fcc Pd was studied in PBEsol+DMFT, where its maximum dynamically screened moment of a d shell in the paramagnetic state equals 0.135 μ_B, its maximum instantaneous local moment of a d shell equals 0.734 μ_B and its quasiparticle mass renormalization equals 1.292.

FeSi (space group Pm3̄m) was studied in PBEsol+DMFT, where its maximum dynamically screened moment of a d shell in the paramagnetic state equals 0.112 μ_B, its maximum instantaneous local moment of a d shell equals 1.551 μ_B and its quasiparticle mass renormalization equals 1.296.

Within PBEsol+DMFT, VTiSiC₃ (space group P3m1) is found to have a maximum dynamically screened moment of a d shell in the paramagnetic state of 0.117 μ_B, a maximum instantaneous local moment of a d shell of 1.658 μ_B and a quasiparticle mass renormalization of 1.110.

Within PBEsol+DMFT, Rb₂NaAgTiSe₄ (space group C222) is found to have a maximum dynamically screened moment of a d shell in the paramagnetic state of 0.000 μ_B and a maximum instantaneous local moment of a d shell of 1.513 μ_B.

MnBeZn₂O₄ (space group I4̄2m) (ε = -2.4% along [110], all other strain components zero) was studied in PBEsol+DMFT, where its maximum dynamically screened moment of a d shell in the paramagnetic state equals 4.809 μ_B and its maximum instantaneous local moment of a d shell equals 4.829 μ_B.

antiperovskite Mn₃PtN was studied in PBEsol+DMFT (remark: not the ground state), where its maximum dynamically screened moment of a d shell in the paramagnetic state equals 3.557 μ_B and its maximum instantaneous local moment of a d shell equals 3.731 μ_B.

MoCo₃ (space group Pmmn) was studied in PBEsol+DMFT, where its maximum dynamically screened moment of a d shell in the paramagnetic state equals 0.374 μ_B, its maximum instantaneous local moment of a d shell equals 1.764 μ_B and its quasiparticle mass renormalization equals 1.564.

NiAu₂In (space group P4/mmm) was studied in PBEsol+DMFT, where its maximum dynamically screened moment of a d shell in the paramagnetic state equals 0.347 μ_B, its maximum instantaneous local moment of a d shell equals 1.001 μ_B and its quasiparticle mass renormalization equals 1.962.